At the DD-PBE0 on HSE06 geometries level, Cl incorporated on the O sublattice paired with a H interstitial defect in monoclinic ZrO2 (No. 14) (charge +1, spin 1/2, on the O site with 3 Zr at a mean 2.09 Å, about C1 symmetry, nucleus: Zr with 7 O at 2.05 to 2.29 Å, 3.17 Å from the atom with the most spin) (remark: this charge is never the stable one) shows a net spin on the atom (in its Voronoi cell) of 0.130 electrons.
According to r2SCAN on HSE06 geometries, Zr incorporated on the La sublattice paired with an O vacancy defect in hexagonal La2O3 (No. 164) (charge 0, spin 1/2, on the O site with 4 La at a mean 2.39 Å, about Cs symmetry, nucleus: La with 7 O at 2.36 to 2.69 Å, 3.99 Å from the atom with the most spin, mean of 2 alike) (remark: this charge is never the stable one) has a net spin on the atom (in its Voronoi cell) of 0.006 electrons.
At the DD-PBE0 on HSE06 geometries level, a Bi-vacancy complex in diamond cubic Si (No. 227) (charge 0, spin 1/2, about Cs symmetry, nucleus: Bi with 3 Si at 2.71 Å, part of the defect, 3.35 Å from the atom with the most spin) (remark: the ground state is unsure; may be spin-contaminated) shows a net spin on the atom (in its Voronoi cell) of 0.013 electrons.
According to PBEsol on HSE06 geometries, Y incorporated on the Hf sublattice paired with a Li interstitial defect in m-HfO2 (charge -1, spin 1/2, about C1 symmetry, nucleus: Hf with 7 O at 2.06 to 2.27 Å and 1 Li at 2.44 Å, with the most spin) (remark: this charge is never the stable one) has a net spin on the atom (in its Voronoi cell) of 0.229 electrons.
At the DD-PBE0 on HSE06 geometries level, Mg on Hf's site next to N on O's site in HfZrO4 (Pc) (polar orthorhombic phase, Hf and Zr in alternate (001) planes, charge +2, spin 1/2, on the O site with 2 Hf and 1 Zr at a mean 2.11 Å, about C1 symmetry, nucleus: Hf with 6 O at 2.06 to 2.24 Å and 1 N at 2.31 Å, 2.31 Å from the atom with the most spin) shows a net spin on the atom (in its Voronoi cell) of 0.005 electrons.
According to DD-PBE0 on HSE06 geometries, P incorporated on the Si sublattice paired with a Si vacancy defect in β-SiC (3C polytype, charge 0, spin 3/2, about Cs symmetry, nucleus: P with 4 C at 1.75 to 1.84 Å, part of the defect, 4.91 Å from the atom with the most spin) has a net spin on the atom (in its Voronoi cell) of 0.010 electrons.
At the r2SCAN on HSE06 geometries level, Fe incorporated on the Hf sublattice in zircon-type HfSiO4 (charge 0, spin 3, about C1 symmetry, nucleus: O with 1 Si at 1.63 Å, 1 Fe at 1.99 Å and 1 Hf at 2.23 Å, 1.99 Å from the atom with the most spin, mean of 2 alike) (remark: the ground state is unsure) shows a net spin on the atom (in its Voronoi cell) of 0.105 electrons.
At the PBEsol on HSE06 geometries level, Au incorporated on the Si sublattice in zinc blende SiGe (an ordered alloy, charge 0, spin 1/2, about Cs symmetry, nucleus: Si with 4 Ge at 2.39 to 2.40 Å, 4.64 Å from the atom with the most spin, mean of 2 alike) (remark: not the lowest state that a search found; the ground state is unsure; sensitive to the k-mesh) shows a net spin on the atom (in its Voronoi cell) of 0.018 electrons.